When an O atom (bonded to 2 In and 1 Ga; 2.42 Å from the defect) at interstitial H (charge -1; as a hydroxyl; nearest metals Ga at 2.4 Å, Ga at 2.6 Å, In at 2.7 Å, Ga at 2.9 Å and In at 2.9 Å) in amorphous InGaO_x (In/Ga = 1/2) is calculated with r2SCAN meta-GGA (remark: not checked against measurements; a learned potential made the glass; metals trap two of the electrons, and in HSE06 such forms are almost never as stable as charge +1; includes a lasting rearrangement of the glass; without the cell's charged background, about 0.2 eV higher per unit of positive charge; with the core hole its sign may differ), the initial-state O 1s core-level shift (CLS) from the mean O binding energy in the defect-free film is -0.33 eV and the O 1s BE shift (initial state only, same atom, defective minus pristine) is 0.38 eV.
We ran r2SCAN meta-GGA on an O atom (bonded to 1 In and 3 Zn; 3.37 Å from the defect) at an O vacancy holding two H (charge 0; as two H on metals; the missing O was bonded to 2 In and 2 Zn; nearest metals In at 2.1 Å, Zn at 2.2 Å, Zn at 2.4 Å, In at 2.8 Å and Zn at 3.0 Å) in amorphous InZnO_x (In/Zn = 1/2) (remark: not checked against measurements; a learned potential made the glass; includes a lasting rearrangement of the glass; with the core hole its sign may differ) and found that its initial-state O 1s core-level shift (CLS) from the mean O binding energy in the defect-free film is -0.08 eV and its O 1s BE shift (initial state only, same atom, defective minus pristine) is 0.17 eV.
When an O atom (bonded to 1 In and 2 Ga; 3.58 Å from the defect) at an O vacancy (charge +2; the missing O was bonded to 3 In; nearest metals In at 2.2 Å, In at 2.4 Å, In at 2.7 Å, Ga at 2.8 Å and Zn at 3.3 Å) in amorphous multicomponent oxide with In, Ga and Zn cations in a mole ratio of 2:3:1 is calculated with r2SCAN meta-GGA (remark: not checked against measurements; a learned potential made the glass; without the cell's charged background, about 0.2 eV higher per unit of positive charge; with the core hole its sign may differ), the initial-state O 1s core-level shift (CLS) from the mean O binding energy in the defect-free film is -0.67 eV and the O 1s BE shift (initial state only, same atom, defective minus pristine) is -0.23 eV.
When an O atom (bonded to 3 In; 2.76 Å from the defect) at an O vacancy holding two H (charge +2; as one H on metal and a hydroxyl; the missing O was bonded to 4 In; nearest metals In at 2.1 Å, In at 2.2 Å, In at 2.5 Å, In at 2.6 Å and Ga at 3.6 Å) in amorphous InGaO_x (In/Ga = 2/1) is calculated with r2SCAN meta-GGA (remark: not checked against measurements; a learned potential made the glass; without the cell's charged background, about 0.2 eV higher per unit of positive charge; with the core hole its sign may differ), the initial-state O 1s core-level shift (CLS) from the mean O binding energy in the defect-free film is -0.12 eV and the O 1s BE shift (initial state only, same atom, defective minus pristine) is 0.17 eV.
We ran r2SCAN meta-GGA on an O atom (bonded to 4 In; 2.98 Å from the defect) at an O vacancy (charge 0; the missing O was bonded to 3 In; nearest metals In at 1.8 Å, In at 1.9 Å, In at 2.4 Å, Zn at 3.0 Å and In at 3.8 Å) in amorphous InZnO_x (In/Zn = 5/1) (remark: not checked against measurements; a learned potential made the glass; with the core hole its sign may differ) and found that its initial-state O 1s core-level shift (CLS) from the mean O binding energy in the defect-free film is 0.02 eV and its O 1s BE shift (initial state only, same atom, defective minus pristine) is 0.00 eV.
When an O atom (bonded to 3 In; to 4 In without the defect; 3.25 Å from the defect) at an O vacancy holding one H (charge -1; as H on metal; the missing O was bonded to 3 In; nearest metals In at 1.8 Å, In at 2.2 Å, In at 2.2 Å, In at 2.9 Å and In at 3.6 Å) in amorphous multicomponent oxide with In, Ga and Zn cations in a mole ratio of 10:1:1 is calculated with r2SCAN meta-GGA (remark: not checked against measurements; a learned potential made the glass; it may ionize in a larger cell; metals trap two of the electrons, and in HSE06 such forms are almost never as stable as charge +1; without the cell's charged background, about 0.2 eV higher per unit of positive charge; with the core hole its sign may differ), the initial-state O 1s core-level shift (CLS) from the mean O binding energy in the defect-free film is -0.59 eV and the O 1s BE shift (initial state only, same atom, defective minus pristine) is -0.33 eV.
We ran r2SCAN meta-GGA on an O atom (bonded to 1 In and 2 Ga; to 1 In and 3 Ga without the defect; 2.06 Å from the defect) at an O vacancy holding one H (charge -1; as H on metal; the missing O was bonded to 2 Ga and 1 Zn; nearest metals Ga at 1.4 Å, Zn at 1.9 Å, Ga at 2.3 Å, Ga at 3.0 Å and Zn at 3.4 Å) in amorphous InGaZnO₄ (remark: not checked against measurements; a learned potential made the glass; it may ionize in a larger cell; metals trap two of the electrons, and in HSE06 such forms are almost never as stable as charge +1; without the cell's charged background, about 0.2 eV higher per unit of positive charge; with the core hole its sign may differ) and found that its initial-state O 1s core-level shift (CLS) from the mean O binding energy in the defect-free film is -0.36 eV and its O 1s BE shift (initial state only, same atom, defective minus pristine) is -0.10 eV.
When an O atom (bonded to 3 Ga; 3.06 Å from the defect) at an O vacancy (charge +2; the missing O was bonded to 4 Ga; nearest metals Ga at 2.2 Å, Ga at 2.3 Å, Ga at 3.1 Å, Ga at 3.1 Å and Ga at 3.1 Å) in amorphous InGaO_x (In/Ga = 1/5) is calculated with r2SCAN meta-GGA (remark: not checked against measurements; a learned potential made the glass; includes a lasting rearrangement of the glass; without the cell's charged background, about 0.2 eV higher per unit of positive charge; with the core hole its sign may differ), the initial-state O 1s core-level shift (CLS) from the mean O binding energy in the defect-free film is 0.12 eV and the O 1s BE shift (initial state only, same atom, defective minus pristine) is 0.35 eV.
We ran r2SCAN meta-GGA on an O atom (bonded to 2 In and 2 Zn; 2.95 Å from the defect) at interstitial H (charge -1; as a hydroxyl; nearest metals Ga at 2.3 Å, Zn at 2.5 Å, Zn at 3.0 Å, In at 3.2 Å and Zn at 3.4 Å) in amorphous multicomponent oxide with In, Ga and Zn cations in a mole ratio of 1:3:2 (remark: not checked against measurements; a learned potential made the glass; metals trap two of the electrons, and in HSE06 such forms are almost never as stable as charge +1; without the cell's charged background, about 0.2 eV higher per unit of positive charge; with the core hole its sign may differ) and found that its initial-state O 1s core-level shift (CLS) from the mean O binding energy in the defect-free film is 0.14 eV and its O 1s BE shift (initial state only, same atom, defective minus pristine) is -0.02 eV.
We ran r2SCAN meta-GGA on an O atom (bonded to 1 Ga and 3 Zn; 3.63 Å from the defect) at interstitial H (charge +1; as a hydroxyl; nearest metals Ga at 2.4 Å, Zn at 2.4 Å, Ga at 2.7 Å, Ga at 2.7 Å and Zn at 2.9 Å) in amorphous GaZnO_x (Ga/Zn = 1/1) (remark: not checked against measurements; a learned potential made the glass; includes a lasting rearrangement of the glass; without the cell's charged background, about 0.2 eV higher per unit of positive charge; with the core hole its sign may differ) and found that its initial-state O 1s core-level shift (CLS) from the mean O binding energy in the defect-free film is 0.35 eV and its O 1s BE shift (initial state only, same atom, defective minus pristine) is 0.04 eV.
When an O atom (bonded to 3 Ga; 3.26 Å from the defect) at interstitial H (charge +1; as a hydroxyl; nearest metals Ga at 2.4 Å, Ga at 2.5 Å, Ga at 2.7 Å, Ga at 3.0 Å and Ga at 3.5 Å) in amorphous Ga₂O₃ is calculated with r2SCAN meta-GGA (remark: not checked against measurements; a learned potential made the glass; includes a lasting rearrangement of the glass; without the cell's charged background, about 0.2 eV higher per unit of positive charge; with the core hole its sign may differ), the initial-state O 1s core-level shift (CLS) from the mean O binding energy in the defect-free film is 0.48 eV and the O 1s BE shift (initial state only, same atom, defective minus pristine) is 0.01 eV.
When an O atom (bonded to 3 Ga; 3.39 Å from the defect) at an O vacancy holding one H (charge -1; as H on metal; the missing O was bonded to 2 Ga and 1 Zn; nearest metals Ga at 1.6 Å, Ga at 1.6 Å, Zn at 2.3 Å, Ga at 2.9 Å and Ga at 3.1 Å) in amorphous GaZnO_x (Ga/Zn = 5/1) is calculated with r2SCAN meta-GGA (remark: not checked against measurements; a learned potential made the glass; metals trap two of the electrons; without the cell's charged background, about 0.2 eV higher per unit of positive charge; with the core hole its sign may differ), the initial-state O 1s core-level shift (CLS) from the mean O binding energy in the defect-free film is -0.20 eV and the O 1s BE shift (initial state only, same atom, defective minus pristine) is 0.13 eV.